Simulation summary

BaSrCe2O6 (space group Pmc21) was studied in r²SCAN, where its net moment equals 0.00 μB per atom.